First-principles data

CoNiSi2 in Pmn21, (010) surface, 5.1 Å film
functional: WC
E_vac − EF: 4.89 eV

MnGaGe in P4/nmm, (100) surface, 5.9 Å film
functional: PBEsol
E_vac − EF: 4.52 eV

TaNbAsP(010) surface in Imm2, 3.4 Å thick film
functional: PBEsol
remark: doubtful
E_vac − EF: 4.94 eV

rutile RuO2(001) surface, 7.7 Å thick film
functional: PBEsol
E_vac − EF: 4.36 eV
experiment: RuO2 (P42/mnm): work function = 5.1 eV

ThRu2Ge2(100) surface in I4/mmm, 8.5 Å thick film
functional: PBEsol
E_vac − EF: 4.31 eV

AlAs, (11-20) film, about 9 Å thick, with N for the outermost As
functional: PBE
E_vac − EF: 5.78 eV

TaWN2(11-20) surface in P-6m2, 8.7 Å thick film
functional: PBE
E_vac − EF: 4.45 eV

VWN2 in Imm2, (100) surface, 5.6 Å film
functional: PBEsol
E_vac − EF: 4.50 eV